Computed values

Task: estimate the r2SCAN+rVV10 result for CuAu2NbSe4 (P-42m, no. 111).
Answer: enthalpy of formation -0.41 eV atom⁻¹